{"formula": "Mg2Mo3O8", "sg": "P63mc", "case": "neutral O vacancy (next to 1 Mg and 2 Mo), 26-atom cell", "xc": "DFT (PBEsol)", "remark": "doubtful: the average over energy may be far from the value at the Fermi level itself, and can even change the other way", "density of electronic states g(E) within roughly 0.4 eV on either side of the Fermi level [states/eV per atom]": 0.190}
{"formula": "InAg₄Mg₃", "sg": "R3̄m", "case": "Cu substitutional on Ag (14-fold site), 1 in every 16 substituted", "xc": "DFT (PBE)", "density of electronic states g(E) within roughly 0.4 eV on either side of the Fermi level [states/eV per atom]": 0.254}
{"formula": "Ge3S2Se3Te", "case": "sheet", "xc": "DFT (PBE)", "density of electronic states g(E) within roughly 0.4 eV on either side of the Fermi level [states/eV per atom]": 0.271}
{"formula": "Heusler SnFe₂V", "case": "Sb substitutional on Sn, 25% Sb doping", "xc": "RPBE", "remark": "not the ground state; doubtful", "density of electronic states g(E) within roughly 0.4 eV on either side of the Fermi level [states/eV per atom]": 0.995, "degree of spin polarisation around EF [%]": 14.61, "total spin moment ms of the cell [Bohr magnetons]": 6.279, "max. atomic spin moment ms [Bohr magnetons]": 1.217}
{"formula": "BiInNi₃", "sg": "P6̄m2", "xc": "TPSS", "density of electronic states g(E) within roughly 0.4 eV on either side of the Fermi level [states/eV per atom]": 0.676}
{"formula": "ThAl3", "sg": "P63/mmc", "xc": "r2SCAN meta-GGA", "density of electronic states g(E) within roughly 0.4 eV on either side of the Fermi level [states/eV per atom]": 0.467, "highest Γ-point phonon frequency of the simulation cell [cm-1]": 328.9}
{"formula": "ordered W₀.₆Mo₀.₄N", "sg": "P6̄m2", "case": "neutral W vacancy (site 2 of 2), 40 atoms per supercell", "xc": "PBE+U", "density of electronic states g(E) within roughly 0.4 eV on either side of the Fermi level [states/eV per atom]": 0.461}
{"formula": "Ir₃RuO₈", "sg": "Cmmm", "case": "Nb substitutional on Ir (site 1 of 2), 1 in every 6 substituted", "xc": "r2SCAN meta-GGA", "density of electronic states g(E) within roughly 0.4 eV on either side of the Fermi level [states/eV per atom]": 0.418}
{"formula": "PtIrSi₂", "sg": "Pmc2₁", "xc": "DFT (PBEsol)", "density of electronic states g(E) within roughly 0.4 eV on either side of the Fermi level [states/eV per atom]": 0.172}
{"formula": "Ga₂NP", "sg": "R3m", "case": "neutral N interstitial, 28 atoms per supercell", "xc": "DFT (PBEsol)", "remark": "doubtful", "density of electronic states g(E) within roughly 0.4 eV on either side of the Fermi level [states/eV per atom]": 0.169}
{"formula": "Al₅Ni₃", "sg": "C2/m", "case": "Fe substitutional on Ni (site 2 of 2), 16.7% Fe doping", "xc": "DFT (PBE)", "density of electronic states g(E) within roughly 0.4 eV on either side of the Fermi level [states/eV per atom]": 0.486, "degree of spin polarisation around EF [%]": -17.55, "total spin moment ms of the cell [Bohr magnetons]": 1.859, "max. atomic spin moment ms [Bohr magnetons]": 1.901}
{"formula": "Nb₄KO₅F", "sg": "P4/mmm", "xc": "r2SCAN meta-GGA", "density of electronic states g(E) within roughly 0.4 eV on either side of the Fermi level [states/eV per atom]": 0.202}
{"formula": "TaSiC₂", "sg": "P6₃mc", "case": "neutral antisite Si on the C sublattice (next to 3 Si and 1 Ta), 32 atoms per supercell", "xc": "DFT (PBEsol)", "density of electronic states g(E) within roughly 0.4 eV on either side of the Fermi level [states/eV per atom]": 0.323}
{"formula": "SnSi2Ge3", "sg": "P3m1", "case": "Sb substituting for Ge (next to 4 Si), 1 in 12", "xc": "DFT (PBEsol)", "density of electronic states g(E) within roughly 0.4 eV on either side of the Fermi level [states/eV per atom]": 0.168}
{"formula": "Al₂PBi", "sg": "R3̄m", "case": "biaxially strained by -1.2% in the (0001) plane", "xc": "DFT (PBEsol)", "density of electronic states g(E) within roughly 0.4 eV on either side of the Fermi level [states/eV per atom]": 0.383}
{"formula": "Li3InGa", "sg": "R3m", "xc": "vdW-DF-C09", "density of electronic states g(E) within roughly 0.4 eV on either side of the Fermi level [states/eV per atom]": 0.192}
{"formula": "CSi₃", "sg": "P4̄m2", "case": "neutral antisite Si on the C sublattice, 32 atoms per supercell", "xc": "DFT (PBE)", "density of electronic states g(E) within roughly 0.4 eV on either side of the Fermi level [states/eV per atom]": 0.104}
{"formula": "TaVC₂", "sg": "R3̄m", "case": "neutral Ta vacancy, 28 atoms per supercell", "xc": "r²SCAN+rVV10", "density of electronic states g(E) within roughly 0.4 eV on either side of the Fermi level [states/eV per atom]": 0.358}
{"formula": "MoW₂Nb", "sg": "Pmmm", "case": "Ta substitutional on Nb, 25% Ta doping", "xc": "WC", "density of electronic states g(E) within roughly 0.4 eV on either side of the Fermi level [states/eV per atom]": 0.451}
{"formula": "Mo₅B₆", "sg": "Cmmm", "xc": "DFT (PBEsol)", "density of electronic states g(E) within roughly 0.4 eV on either side of the Fermi level [states/eV per atom]": 0.398}
{"formula": "NbMoSe₄", "sg": "P6̄m2", "case": "Fe substitutional on Mo, 1 in every 4 substituted", "xc": "DFT (PBE)", "density of electronic states g(E) within roughly 0.4 eV on either side of the Fermi level [states/eV per atom]": 0.575, "total spin moment ms of the cell [Bohr magnetons]": 0.000, "max. atomic spin moment ms [Bohr magnetons]": 0.000}
{"formula": "LaPd2Sb2", "sg": "P4/nmm", "xc": "r2SCAN meta-GGA", "density of electronic states g(E) within roughly 0.4 eV on either side of the Fermi level [states/eV per atom]": 0.374}
{"formula": "NiTa₃Si₄", "sg": "Pm", "case": "As substitutional on Si (next to 2 Ni, 3 Si and 4 Ta), 6.25% As doping", "xc": "r2SCAN meta-GGA", "density of electronic states g(E) within roughly 0.4 eV on either side of the Fermi level [states/eV per atom]": 0.424}
{"formula": "TaHfSi₂", "sg": "R3̄m", "case": "neutral Si interstitial, 28 atoms per supercell", "xc": "DFT (PBE)", "density of electronic states g(E) within roughly 0.4 eV on either side of the Fermi level [states/eV per atom]": 0.474}
{"formula": "SnNiCuAg", "sg": "Pmm2", "case": "In substitutional on Sn (site 2 of 2), 12.5% In doping", "xc": "DFT (PBE)", "density of electronic states g(E) within roughly 0.4 eV on either side of the Fermi level [states/eV per atom]": 0.427}
{"formula": "Ga6N5P", "sg": "P3m1", "xc": "r2SCAN meta-GGA", "density of electronic states g(E) within roughly 0.4 eV on either side of the Fermi level [states/eV per atom]": 0.037}
{"formula": "SnMoSe4", "sg": "P-6m2", "case": "In substituting for Sn, 1 in 4", "xc": "DFT-LDA", "density of electronic states g(E) within roughly 0.4 eV on either side of the Fermi level [states/eV per atom]": 0.274}
{"formula": "NbMoS₂Se₂", "sg": "P6̄m2", "case": "Cl substitutional on Se, 25% Cl doping", "xc": "GFN1-xTB (tight binding)", "density of electronic states g(E) within roughly 0.4 eV on either side of the Fermi level [states/eV per atom]": 0.759}
{"formula": "Pt₃LaSi", "sg": "Pmm2", "xc": "r²SCAN+D3(BJ)", "density of electronic states g(E) within roughly 0.4 eV on either side of the Fermi level [states/eV per atom]": 0.487}
{"formula": "MoNbS₄", "sg": "C2/m", "xc": "r²SCAN+rVV10", "remark": "doubtful", "density of electronic states g(E) within roughly 0.4 eV on either side of the Fermi level [states/eV per atom]": 0.425}
{"formula": "MoW₂NbS₈", "sg": "Pmm2", "case": "As substitutional on S (next to 2 Mo and 1 W), 1 in every 32 substituted", "xc": "GFN1-xTB (tight binding)", "density of electronic states g(E) within roughly 0.4 eV on either side of the Fermi level [states/eV per atom]": 0.441}
{"formula": "TiTaAl6", "sg": "Cmmm", "case": "neutral Al vacancy (site 1 of 3), 32-atom cell", "xc": "DFT (PBEsol)", "density of electronic states g(E) within roughly 0.4 eV on either side of the Fermi level [states/eV per atom]": 0.432}